Calculated properties

1. TiTaSi$_2$ in P2$_1$/m, 4/4 superlattice: MS-B86bl atomic volume 15.0 Å³/atom
2. TiNb2Cd in P42/mmc: r2SCAN+D3(BJ)-ATM mean density of states in a window of roughly ±0.4 eV centred on E$_F$ 1.171 states/eV per atom